First-principles data

With hybrid DFT (HSE06), we obtain for Hg$_{5}$AuCu$_{2}$ (space group I4/mmm) a D(E) averaged from about 0.4 eV below to about 0.4 eV above E$_{F}$ of 0.271 states/eV per atom and a largest normal-mode wavenumber at the simulation cell's Brillouin-zone center of 139.6 cm⁻¹.
Calculations on CoPt$_{2}$Ni (space group P-1) with DFT (LDA) yield a D(E) averaged from about 0.4 eV below to about 0.4 eV above E$_{F}$ of 1.331 states/eV per atom, a degree of spin polarisation around E$_{F}$ of -56.08 % and a maximum local spin moment of 1.804 Bohr magnetons.
Calculations on Sr4Ir4AlGaSi2 (space group I4mm) with HISS yield a D(E) averaged from about 0.4 eV below to about 0.4 eV above E$_{F}$ of 0.407 states/eV per atom and a largest normal-mode wavenumber at the simulation cell's Brillouin-zone center of 395.7 cm⁻¹.
Calculations on AlBiTe$_{2}$ (space group C2/c) with SCAN+rVV10 yield a D(E) averaged from about 0.4 eV below to about 0.4 eV above E$_{F}$ of 0.341 states/eV per atom.
With HSE06+D3(BJ), we obtain for Sn4S5Te3 (space group P3m1) a D(E) averaged from about 0.4 eV below to about 0.4 eV above E$_{F}$ of 0.231 states/eV per atom.
Calculations on Pd$_{5}$PtSn$_{2}$ (space group I4/mmm) with DFT (PBEsol) yield a D(E) averaged from about 0.4 eV below to about 0.4 eV above E$_{F}$ of 0.392 states/eV per atom, a G$_{VRH}$ of 70.13 GPa, a Hill-averaged Young's modulus of 187.1 GPa, a largest normal-mode wavenumber at the simulation cell's Brillouin-zone center of 214.3 cm⁻¹, an enthalpy of mixing ΔH$_{mix}$ from the Pm-3m end members Pt$_{3}$Sn and Pd$_{3}$Sn of -9.929 meV atom⁻¹ and a ν$_{H}$ of 0.334.
Calculations on Hf4RhZn (space group P4/mmm) with optB88-vdW yield a D(E) averaged from about 0.4 eV below to about 0.4 eV above E$_{F}$ of 0.660 states/eV per atom.
Calculations on Ti₃TaMoAl (space group I4/mmm, No. 139) with hybrid DFT (HSE06) yield a D(E) averaged from about 0.4 eV below to about 0.4 eV above E$_{F}$ of 0.951 states/eV per atom.
With HSEsol, we obtain for In$_{6}$NbSbTe$_{4}$ (space group C2/m) a D(E) averaged from about 0.4 eV below to about 0.4 eV above E$_{F}$ of 0.297 states/eV per atom.
With DFT (PBEsol), we obtain for TaCuAl (space group Imma) a D(E) averaged from about 0.4 eV below to about 0.4 eV above E$_{F}$ of 0.594 states/eV per atom.
With DFT (PBEsol), we obtain for YRh$_{2}$Ga$_{2}$ (space group Fmmm) a D(E) averaged from about 0.4 eV below to about 0.4 eV above E$_{F}$ of 0.475 states/eV per atom.
With DFT (r2SCAN), we obtain for GaIn$_{6}$N$_{2}$As$_{5}$ (space group R3m) a D(E) averaged from about 0.4 eV below to about 0.4 eV above E$_{F}$ of 0.086 states/eV per atom.
Calculations on GaAl7N4As4 (space group R3m) with DFT (r2SCAN) yield a D(E) averaged from about 0.4 eV below to about 0.4 eV above E$_{F}$ of 0.075 states/eV per atom.
With DFT (LDA), we obtain for Ta$_{8}$Si$_{3}$C (space group P422) a D(E) averaged from about 0.4 eV below to about 0.4 eV above E$_{F}$ of 0.542 states/eV per atom.
With DFT (r2SCAN), we obtain for YSc$_{3}$Hf$_{4}$Ag$_{4}$ (space group Cm) a D(E) averaged from about 0.4 eV below to about 0.4 eV above E$_{F}$ of 0.806 states/eV per atom, a largest normal-mode wavenumber at the simulation cell's Brillouin-zone center of 228.0 cm⁻¹ and an enthalpy of mixing ΔH$_{mix}$ from the Cmcm end members ScHfAg and YHfAg of 7.865 meV atom⁻¹.
With DFT (LDA), we obtain for CoGe$_{2}$ (space group Fm-3m) a D(E) averaged from about 0.4 eV below to about 0.4 eV above E$_{F}$ of 0.502 states/eV per atom and a largest normal-mode wavenumber at the simulation cell's Brillouin-zone center of 247.9 cm⁻¹.
With DFT (r2SCAN), we obtain for SrTaO$_{3}$ (space group Imma) a D(E) averaged from about 0.4 eV below to about 0.4 eV above E$_{F}$ of 0.234 states/eV per atom.
Calculations on Pt$_{4}$Al$_{3}$GaGe$_{4}$ (space group P-43m) with DFT (PBEsol) (remark: doubtful) yield a D(E) averaged from about 0.4 eV below to about 0.4 eV above E$_{F}$ of 0.356 states/eV per atom.
Calculations on Y$_{4}$Ti$_{4}$Ga$_{3}$Ge (space group I4mm) (on the lattice of Y4Ti4Si3Ge) with HSE03 yield a D(E) averaged from about 0.4 eV below to about 0.4 eV above E$_{F}$ of 0.828 states/eV per atom.
With DFT (PBEsol), we obtain for Ca$_{3}$FeNb$_{2}$O$_{9}$ (space group P-3m1) (remark: doubtful) a D(E) averaged from about 0.4 eV below to about 0.4 eV above E$_{F}$ of 0.160 states/eV per atom, a degree of spin polarisation around E$_{F}$ of -86.22 % and a maximum local spin moment of 3.567 Bohr magnetons.
Calculations on Mg$_{3}$Y$_{6}$Cu$_{2}$Ni (space group Cmmm) (-0.5% biaxial strain in the (010) plane) with vdW-DF3-opt2 yield a D(E) averaged from about 0.4 eV below to about 0.4 eV above E$_{F}$ of 0.860 states/eV per atom.
Calculations on Ba$_{9}$TeSe$_{2}$ (space group C2/m) with hybrid DFT (HSE06) yield a D(E) averaged from about 0.4 eV below to about 0.4 eV above E$_{F}$ of 1.023 states/eV per atom, a largest normal-mode wavenumber at the simulation cell's Brillouin-zone center of 111.8 cm⁻¹ and an enthalpy of mixing ΔH$_{mix}$ from the R-3m end members Ba$_{3}$Se and Ba$_{3}$Te of 3.584 meV atom⁻¹.
With DFT (LDA), we obtain for ZrAl$_{3}$ (space group R-3m) a D(E) averaged from about 0.4 eV below to about 0.4 eV above E$_{F}$ of 0.409 states/eV per atom.
Calculations on Pt$_{5}$Se$_{6}$Te$_{4}$ (space group P3m1) (at 1.5 GPa) with optB86b-vdW yield a D(E) averaged from about 0.4 eV below to about 0.4 eV above E$_{F}$ of 0.338 states/eV per atom.